DFT results

TiTa2 (space group I4/mmm), (110) surface, 7.0 Å film / r2SCAN / DOS near EF (about ±0.2 eV) 1.570 states/eV per atom
ZrAu3 (space group Pmmn, orthorhombic), neutral Au vacancy (V_Au) (site 1 of 2), 32-atom simulation cell / PBEsol / DOS near EF (about ±0.4 eV) 0.462 states/eV per atom
FePt3Au2 (space group C2/m, monoclinic) / PBEsol+DMFT / largest screened d-shell local moment in the paramagnetic phase 2.853 Bohr magnetons / instantaneous d-shell moment (maximum over sites) 2.969 Bohr magnetons
MgCo6P4 (space group P-6m2, hexagonal), Sb-for-P substitution (Sb_P) (9-fold site), 1 out of 12 / r2SCAN / ΔE_sub 3.28 eV
UFeSi (010) surface (space group Pnma, orthorhombic), 5.8 Å thick layer / r2SCAN / average distance from each atom to its closest neighbor 2.355 angstrom / geometric slab thickness excluding atomic radii 4.267 angstrom / shortest interatomic distance 2.240 angstrom
BaMgIn3 (100) surface (space group I-4m2, tetragonal), 7.2 Å thick layer / vdW-DF-C09 / electron work function 3.12 eV
Nb2W2CN3 (space group P3m1, trigonal), Bi-for-W substitution (Bi_W) (site 1 of 4), with 25% bismuth / r2SCAN / length of lattice vector a 2.978 angstrom / cell length c 23.77 angstrom / average distance from the dopant site to its 6 nearest neighbors 2.727 angstrom / volume change per atom 7.790 %
Zn2Si2As3Sb (space group C2, monoclinic), Sn-for-Sb substitution (Sn_Sb), 1 out of 4 / PET-OMat-S (machine-learned potential) / ΔE_sub 0.68 eV
Pd2Au2AgCu2 (space group C2/m, monoclinic) / PBEsol / bulk modulus B 172 GPa
mercury thioindate thiospinel, neutral S-on-Hg antisite defect (S_Hg), 28-atom simulation cell / r²SCAN+D4+SOC / theoretical energy gap between occupied and unoccupied states 0.422 eV
Ta3C2 (space group R-3m), Zr substituting for Ta (6-fold site), 1 in 21 / r2SCAN / ΔE_sub -0.62 eV
HfTi2GeO8 (space group Pmm2), F substituting for O (site 6 of 8), 1 in 32 / HSE06 (remark: doubtful: it includes the strain energy of another functional's geometry) / ΔE_sub -0.04 eV
CaRu2As2 (100) surface (space group I4/mmm, tetragonal), 8.3 Å thick layer / LDA (VWN) / DOS near EF (about ±0.2 eV) 0.595 states/eV per atom
In8GaBi2 (space group Immm, orthorhombic) / r2SCAN / volume 27.7 Å^3/atom
Ba2Sr7, (10-11) film, roughly 10 Å in thickness, corresponding to a {811} face of the cubic parent / r2SCAN / DOS near EF (about ±0.2 eV) 1.475 states/eV per atom
Mg2Rh (space group Cmcm) / r2SCAN / volume 16.3 Å^3/atom